Calculated properties

Formula & Symmetry & Case & Method & Remark & Result & experiment \\
\hline
pyrite-type zinc diselenide & - & - & MS2 & doubtful: it includes the strain energy of another functional's geometry & ΔH_f -0.34 eV atom⁻¹ & - \\
alpha-rhombohedral boron & - & -2.4% (0001) biaxial strain & HISS & - & calculated lowest direct bandgap 2.154 eV & B (amorphous): smallest direct gap 1.38 eV (film, from spectral dependence of imaginary permittivity, optical constants) \\
CaBe2PAs & I4mm & - & GGA-PBEsol & - & average volume per atom 16.1 A^3/atom & - \\
La-Ag-Ga compound LaAg3Ga & Cm & - & HSE06 hybrid DFT & - & calculated energy gap 0.00 eV & - \\
beryllium selenide (BeSe) & P4_2/mnm & - & DFT-LDA & - & calculated lowest direct bandgap 3.958 eV & BeSe (zincblende, F-43m): smallest direct gap 5.5 eV (direct gap at zone centre) \\
Zr-Pd-Al compound ZrPdAl & P6_3/mmc & - & r2SCAN+rVV10 & - & DOS within ~0.2 eV of E_F 0.441 states/eV per atom & - \\
ZrTaSi2O7 & C2 & - & r2SCAN meta-GGA & doubtful: a missing or small moment may come from starting with too little spin, or none & calculated energy gap 0.00 eV & - \\
magnesium molybdate (MgMoO4) & Cmcm & - & vdW-DF-cx & - & ΔH_f -2.45 eV atom⁻¹ & MgMoO4 (C2/m): formation enthalpy -335.5 kcal/mol (298 K) \\